Computed values

## TmCo4B4 (space group P42/nmc)
r²SCAN results
largest sphere-integrated spin magnetic moment (4f moments omitted): 0.62 Bohr magnetons
energy change from the most favourable altermagnetic order to the most favourable competing order: -29 meV per magnetic atom

## B4MgNi (space group Pbam)
r²SCAN results
imaginary dielectric function ε2 (interband only) at 3 eV: 12
imaginary dielectric function ε2 (interband only) at 5 eV: 7.5

## Cs3ThU2O9 (space group P3m1)
r²SCAN+U results
energy offset ΔE to the next same-spin valence band: 0.69 eV
energy separation between the spin-up and spin-down valence-band maxima: 0.68 eV

## Cl8Li2OsSr (space group P-1)
r²SCAN+rVV10 results
Os–Cl nearest-neighbor distance: 2.29 Å
Li–Cl nearest-neighbor distance: 2.34 Å
Sr–Cl nearest-neighbor distance: 2.81 Å

## Ca2GaO4Rb (space group Cmcm)
r²SCAN results
calculated direct band gap: 3.55 eV

## Ga6PtRu5 (space group Immm)
r²SCAN results
remark: metallic, and in good metals electrons carry most of the heat
K/μ: 2.17
longitudinal sound velocity vL: 5.63 km s⁻¹
transverse sound velocity: 3.01 km s⁻¹
mean acoustic wave velocity: 3.36 km s⁻¹
Debye characteristic temperature: 419 K
minimum lattice thermal conductivity: 1.1 W m⁻¹ K⁻¹

## InSTeY (space group R3m)
r²SCAN+rVV10 results
K0: 32 GPa

## Ge2NdNi2 (space group I4/mmm)
r²SCAN results
avg. Bader charge (Nd): 1.58 e
avg. Bader charge (Ni): -0.33 e
avg. Bader charge (Ge): -0.46 e

## LaY2ScSe4 (space group P2/m)
r²SCAN results
Vzz(La): -1.33 ×10²¹ V/m²
electric field gradient asymmetry η at the lanthanum nucleus: 0.39
absolute value of the nuclear quadrupole coupling constant of lanthanum: 6.62 MHz
frequency of the uppermost La NQR line: 1.40 MHz
Vzz(Sc): -0.21 ×10²¹ V/m²
electric field gradient asymmetry η at the scandium nucleus: 0.34

## P2S6Sc (space group R3)
r²SCAN+rVV10 results
shear modulus of elasticity: 10.4 GPa
elastic modulus (E): 27.0 GPa
transverse contraction ratio: 0.30
density: 2.44 g/cm³
hydrostatic bulk modulus: 20.5 GPa
A^U: 3.4

## CuOSbSe (space group Aem2)
r²SCAN + SOC results
bandgap (r2SCAN, SOC included): 0.79 eV

## F4PbPd (space group I4/mcm)
r²SCAN results
Vzz(Pb): 8.84 ×10²¹ V/m²
electric field gradient asymmetry η at the lead nucleus: 0.00
Vzz(F): 12.8 ×10²¹ V/m²
electric field gradient asymmetry η at the fluorine nucleus: 0.45

## PdTi2Zr (space group P4/mmm)
r²SCAN results
unscreened Drude plasma frequency ħω_p: 3.86 eV
smallest principal Drude plasma energy ħω_p: 3.08 eV
energy of the lowest plasmon mode: 9.68 eV
Q_LSP (−ε′/ε″) at 633 nm: 0.36
solar-weighted absorptance of an optically thick sample: 36 %
light transmittance τv of a 10 nm layer: 22 %

## BaCuNd2O5 (space group P4/mbm)
r²SCAN results
effective hole mass parallel to the ab plane: 17 m_e
hole effective mass along c: 2.5 m_e

## SrGeSe3 (space group P21/c)
r²SCAN+rVV10 shifted to the HSE06 gap results
refractive index n for 589 nm light polarised at 3° to the c axis: 2.67
real part of the refractive index for E ∥ b at 589 nm: 2.68
refractive index at 589 nm nearly parallel to a*: 4.63

## NiS2Ti (space group Pnma)
r²SCAN results
density of electronic states at εF: 0.037 per eV per atom